1. orthorhombic In$_3$AlAs$_2$Bi$_2$ in Fmm2, in the In$_3$AlAs$_2$Sb$_2$ lattice: r²SCAN mean NN distance 2.594 angstrom, mean Bi-site bond distance (CN = 4) 2.790 angstrom